First-principles data

Task: estimate the ωB97X-D3(BJ) result for the product complex for the gas-phase ligand-exchange reaction GeCl<sub>4</sub> + Al(CH<sub>3</sub>)<sub>3</sub> → GeCl<sub>3</sub>CH<sub>3</sub> + Al(CH<sub>3</sub>)<sub>2</sub>Cl (singlet state).
Answer: Al-Cl internuclear distance for the bond formed in going from reactants to products 2.15 Å and Mayer bond order for the aluminum–chlorine bond established in the course of the reaction 1.01

Q: What does ωB97X-D3(BJ) give for the homogeneous gas reaction in which AlCl₃ and BH₃ swap ligands to yield AlHCl₂ and BH₂Cl?
A: The Al–Cl bond distance (reacting bond, first reactant) is 2.07 Å, the MBO(Al–Cl) for the reacting bond in the first reactant is 1.27, the Hirshfeld charge of Al in the first reactant is 0.54 e, the separation between the B and H atoms of the second reactant's reacting bond is 1.20 Å, the second-reactant Mayer bond order for the B–H bond that undergoes reaction is 0.98 and the q(B) (Hirshfeld, second reactant) is 0.18 e.

Task: estimate the ωB97X-D3(BJ) result for the gas-phase protonolysis TS for AlCl₃ + HI → AlCl₂I + HCl (reaction path with 2S+1 = 1).
Answer: bond-breaking Al···Cl distance 2.24 Å, Mayer bond order of the breaking Al–Cl bond 0.80, bond-breaking H···I distance 1.85 Å, Mayer bond order of the breaking H–I bond 0.54, length of the forming Al–I bond 2.62 Å and forming-bond Al-I Mayer BO 0.72

Q: What does ωB97X-D3(BJ) give for gaseous AlClI (name: chloroiodoaluminium)?
A: The Al–Cl interatomic distance is 2.101 Å, the Al–I interatomic distance is 2.462 Å and the angle Cl-Al-I is 118 deg.

Task: estimate the ωB97X-V result for the transition state of the gas-phase ligand exchange WOCl4 + AlH3 → WH(O)Cl3 + AlH2Cl (singlet path, step 2 of 2).
Answer: Al-Cl internuclear distance for the bond formed in going from reactants to products 2.22 Å and Mayer bond order for the aluminum–chlorine bond established in the course of the reaction 0.79

Q: What does ωB97X-D3(BJ) give for the gas-phase ligand-exchange TS for GeCl<sub>4</sub> + Al(CH<sub>3</sub>)<sub>3</sub> → GeCl<sub>3</sub>CH<sub>3</sub> + Al(CH<sub>3</sub>)<sub>2</sub>Cl (singlet pathway)?
A: The length of the forming Al–Cl bond is 2.37 Å and the forming-bond Al-Cl Mayer BO is 0.48.

Task: estimate the ωB97X-D3(BJ) result for the product complex of the gas-phase ligand exchange SiHCl3 + Al(C2H5)3 → SiHCl2CH2CH3 + Al(C2H5)2Cl (singlet).
Answer: Al-Cl internuclear distance for the bond formed in going from reactants to products 2.15 Å and Mayer bond order for the aluminum–chlorine bond established in the course of the reaction 0.99

Q: What does ωB97X-D3(BJ) give for the product complex for the gas-phase ligand-exchange reaction GeCl<sub>4</sub> + AlI<sub>3</sub> → GeCl<sub>3</sub>I + AlClI<sub>2</sub> (singlet state)?
A: The Al-Cl internuclear distance for the bond formed in going from reactants to products is 2.10 Å and the Mayer bond order for the aluminum–chlorine bond established in the course of the reaction is 1.16.

Task: estimate the ωB97X-D3(BJ) result for an intermediate of the gas-phase ligand exchange AlCl3 + AlH3 → AlHCl2 + AlH2Cl (singlet, with both the old and the new bonds).
Answer: Al–Cl distance (bond broken in the reaction) 2.24 Å, Mayer bond order of the reaction's scissile Al–Cl bond 0.72, Al–H distance (bond broken in the reaction) 1.73 Å, Mayer bond order of the reaction's scissile Al–H bond 0.44, Al-H internuclear distance for the bond formed in going from reactants to products 1.69 Å and Mayer bond order for the aluminum–hydrogen bond established in the course of the reaction 0.50

Q: What does ωB97X-D3(BJ) give for a ligand-exchange intermediate for RhCl(PF₃)₂(g) + AlI₃(g) → RhI(PF₃)₂(g) + AlClI₂(g) (total spin 0, having both the existing and the new bonds)?
A: The Al-Cl internuclear distance for the bond formed in going from reactants to products is 2.20 Å and the Mayer bond order for the aluminum–chlorine bond established in the course of the reaction is 0.78.

Q: What does ωB97X-D3(BJ) give for gaseous AlCl2(NHMe)⁺ (doublet, cation of: dichloro(methylamido)aluminium)?
A: The distance from central Al to ligand Cl is 2.032 Å, the Al–N interatomic distance is 1.924 Å, the Cl–Al–Cl angle is 138 deg and the angle Cl-Al-N is 111 deg.

Q: What does ωB97X-D3(BJ) give for the gas-phase protolysis Al(CH3CH(CH3)O)(CH3)2 + HCl → Al(CH3)2Cl + CH3CH(CH3)OH?
A: The Al-Cl distance (new bond, first product) is 2.11 Å, the first-product Mayer bond order for the newly created Al–Cl bond is 1.14, the Al Hirshfeld charge (first product) is 0.58 e, the H-O bond length in the second product (bond formed by the reaction) is 0.96 Å and the BO_Mayer(H–O) of the new bond in product 2 is 0.98.

Q: What does ωB97X-D3(BJ) give for the vapor-phase conversion of AlF<sub>3</sub> and SiH<sub>2</sub>Cl<sub>2</sub> into AlClF<sub>2</sub> and SiH<sub>2</sub>ClF by exchange of ligands?
A: The Al-Cl distance (new bond, first product) is 2.06 Å, the first-product Mayer bond order for the newly created Al–Cl bond is 1.27, the Al Hirshfeld charge (first product) is 0.75 e, the Si-F bond length in the second product (bond formed by the reaction) is 1.59 Å, the BO_Mayer(Si–F) of the new bond in product 2 is 1.11 and the Hirshfeld charge of the silicon atom in the second product is 0.44 e.

Q: What does ωB97X-D3(BJ) give for an intermediate of the gas-phase ligand exchange SiCl4 + AlH(CH3)2 → SiHCl3 + Al(CH3)2Cl (singlet, with both the old and the new bonds)?
A: The Al-Cl internuclear distance for the bond formed in going from reactants to products is 2.32 Å and the Mayer bond order for the aluminum–chlorine bond established in the course of the reaction is 0.56.